Q: What does r2SCAN give for Cu3SiO3 [No. 1]?
A: The D_calc is 4.95 g/cm^3, the formation energy with respect to competing phases is 82 meV per atom, the atomization energy per atom is 4.99 eV/atom and the N(EF) is 0.12 per eV per atom.

Q: What does PBEsol+DMFT at 600 K with a fixed double counting, paramagnetic give for C14 W2Co3Si (double counting: fixed, bands: pbesol, kelvin: 600)?
A: The band gap of the paramagnetic state from DMFT is 0.0 eV, the ratio of the DMFT effective mass to the band mass is 1.24, the DMFT electronic specific heat coefficient per formula unit is 24.7 mJ/(mol K²), the largest persistent on-site moment along one axis in the paramagnetic DMFT solution is 0.17 Bohr magnetons and the largest unscreened (instantaneous) local moment along one axis within DMFT is 1.44 Bohr magnetons.

Task: estimate the r2SCAN result for the YAgOTe(101) surface [No. 129].
Answer: E_surf 0.7 J/m^2

Task: estimate the r2SCAN result for hafnium manganese iron silicide (Hf2Mn2Fe2Si5) [No. 72].
Answer: D_calc 7.99 g/cm^3, formation energy with respect to competing phases 40 meV per atom, atomization energy per atom 5.21 eV/atom and N(EF) 0.37 per eV per atom

Q: What does r2SCAN give for titanium chromium carbide (Ti15CrC16) [No. 229]?
A: The computed band gap Eg is 0.0 eV.

Task: estimate the r2SCAN+U result for copper nickel platinum oxide (CuNi2PtO5) [No. 65] (remark: the magnetic order is undecided).
Answer: magnetic moment 0.0 μB per atom

Q: What does r2SCAN+rVV10 give for CoSiTe4 [No. 63]?
A: The cell volume per atom is 25 Å3/atom.

Q: What does r2SCAN give for lead bismuth magnesium oxide (PbBi2MgO8) [No. 3]?
A: The magnetic moment is 0.0 μB per atom.